{"compound": "Sn2CdPbTe2Se2", "space_group": "Pmmm", "method": "WC", "remark": "doubtful: it includes the strain energy of another functional's geometry", "E_mix (ref. PbCdSn2Se4 and PbCdSn2Te4, both Pmmm) [meV/atom]": 41.16}